Compound  System  Functional  Remark  Result
polar orthorhombic (Pca2_1) ZrO2, Y on 6.25% of cation sites, Si on 3.12% of cation sites, compensating O vacancies on 1.56% of O sites  stress-free, one quasi-random Zr29Y2SiO63 cell, uniform polarization reversal with oxygen crossing the cation planes, through Pbcm  HSE06 on r2SCAN+rVV10 geometries  -  computed VBM–CBM gap (at the transition state) 5.03 eV
polar Pca2₁ phase of ZrO2 with 6.25 cat.% Y and compensating vacancies on 1.56% of O sites  clamped to the polar phase's (001) plane at -2% biaxial strain, in its own lowest orientation, one quasi-random Zr30Y2O63 cell  HSE06 on r2SCAN+rVV10 geometries  not checked against measurements  computed VBM–CBM gap (counting any defect levels) 4.87 eV